HSE06+rVV10 on r²SCAN+rVV10 geometries run on one Zr atom on free-standing monolayer 1H-MoTe2 with one Mo vacancy (remark: the same calculation in r2SCAN+rVV10 missed its lab check) finished: Eb at the lowest-energy site, relative to the free atom (positive = bound) = 11.56 eV, transition-state energy for penetration relative to the free atom = -5.00 eV, energy at the most stable site relative to an adatom on the pristine sheet = -8.97 eV, energy relative to an adatom on the pristine sheet at the transition state for passing through = -2.42 eV